Calculated properties

K2BC3N3(010) surface (#43), 13.3 Å film by GGA-PBEsol → ionization potential 3.88 eV
Ba2MgAs2(100) surface (#36), 9.1 Å film by SCAN+rVV10 → ionization potential 3.37 eV
La2NiRuO6(010) surface (#14), 8.5 Å film by HISS → ionization potential 6.10 eV
La2CoRhO6 (R-3), (11-20) surface, 11.2 Å film by HSE06 → ionization potential 5.91 eV